First-principles data

| Crystal | System | Theory | Remark | Result |
|---|---|---|---|---|
| amorphous SiCN:H dielectric whose H atomic fraction is 39% (represented by Si₃₆N₂₂C₂₈H₅₄) | reaction Si-H + H2O → Si-OH + H2 of one molecule with one Si-H bond, at one 1.49 Å bond picked for a low transition state, with the attacked Si bonded to 1 H, 2 N and 1 C, and the leaving H to 1 Si, before the molecule comes | r2SCAN+rVV10 | the glass is a bond-switching model | Bader charge of the attacked Si 2.89 e; Bader charge of the leaving H -0.69 e |
| methyl-terminated OSG (SiCOH) with Me/Si ≈ 0.67 (Si₂₇C₁₈O₄₅H₅₄ cell) | reaction Si-CH3 + H2S → Si-SH + CH4 of one molecule with one Si-CH3 bond, product configuration for a single 1.83 Å bond chosen for a low saddle-point energy, initial neighbours 3 O and 1 C for the attacked Si, 3 H and 1 Si for the leaving C, angles to the bond at the latter 111°, 111° and 111° | r2SCAN+rVV10 | the glass is a bond-switching model | Bader charge of the attacked Si 3.13 e; Bader charge of the molecule's S -0.69 e |